Computed values

With MS-B86bl, we obtain for orthorhombic ordered Hf1.25Zr0.75N2O (Imm2) (remark: doubtful: it includes the strain energy of another functional's geometry) an energy of mixing from Hf2N2O and Zr2N2O in the I4/mmm structure of 0.758 meV/atom.
Calculations on orthorhombic ordered Hf0.25Zr1.75N2O (Imm2) with MS-B86bl (remark: doubtful: it includes the strain energy of another functional's geometry) yield an energy of mixing from Hf2N2O and Zr2N2O in the I4/mmm structure of 0.344 meV/atom.